At the r²SCAN level, missing O atom with 2 H atoms added, near the boundary of amorphous La₂O₃ on amorphous SiO₂ (1.8 Å into the amorphous La2O3 from interface 1) (remark: one site in one model; shallow levels aren't counted; the passivant doesn't stay bonded at the defect; the defect moves or rebonds away from this site; includes a wider rearrangement of the stack; a stable charge may be missing; its depth differs with its charge) shows a stable defect charge at E_F − E_V = 0, with E_V that of a-La₂O₃ of 4 e and a stable charge state at the CBM of amorphous La₂O₃ of -1 e.